CsPCl6 [F-43m] was studied in PBEsol, where its theoretical E_g (direct) equals 1.667 eV.